DFT results

FrAl(NH2)4 in P4/n
functional: r2SCAN+rVV10 shifted to the HSE06 gap
index of refraction at 589 nm for light polarized perpendicular to the c-axis: 1.72
refractive index at 589 nm for light polarized along c: 1.69

Y2CoCu3Ga4 in P-4m2
functional: r2SCAN
gallium 4s occupation number per atom: 1.2
EF-referenced center of mass of the occupied Ga 4s partial DOS: -6.70 eV
gallium 4p occupation number per atom: 2.6
EF-referenced center of mass of the occupied Ga 4p partial DOS: -2.81 eV

PtBi2Te in R-3m
functional: r2SCAN+rVV10
resistivity–mean free path product along the worst axis: 10.7 ×10⁻¹⁶ Ω m²

Ir2ZnB2 in I4/mmm
functional: r2SCAN
iridium 5d density of states at the Fermi energy per eV per iridium atom: 0.25
zinc 3d density of states at the Fermi energy per eV per zinc atom: 0.004
boron 2p density of states at the Fermi energy per eV per boron atom: 0.033

Li2TcGaH6 in Cm
functional: r2SCAN
magnitude of the Tc quadrupole coupling constant: 13.4 MHz
highest zero-field quadrupole resonance frequency of the Tc nuclei: 2.16 MHz
Ga-site Vzz: -27.0 ×10²¹ V/m²
Ga quadrupolar asymmetry parameter ηQ: 0.04
magnitude of the Ga quadrupole coupling constant: 111 MHz
highest zero-field quadrupole resonance frequency of the Ga nuclei: 55.7 MHz

CaTi2Ir3 in P4/mmm
functional: r2SCAN
formation energy per atom: -0.81 eV per atom

CsTlTcCl6 in P-31c
functional: r2SCAN+rVV10
total magnetic moment per atom: 0.00 μB/atom

C9H11N3O4 in P2_1
functional: r2SCAN+rVV10
me*: 7.50 m0

Sr7SnN6 in Pbcn
functional: HSE06
calculated minimum direct band gap: 1.99 eV
calculated band gap with SOC: 1.95 eV
calculated Eg^dir (with SOC): 1.99 eV

PdSnF6 in P-31c
functional: r2SCAN
incompressibility: 42 GPa

Mg5Rh6Ge in Immm
functional: r2SCAN
density of states at the Fermi level: 0.36 per eV per atom

CsCeIn2Cl6 in R3
functional: r2SCAN+U
E(VB) − E(VB−1) in the spin channel of the valence-band maximum: 0.55 eV
magnitude of the VBM offset between spin channels: 0.55 eV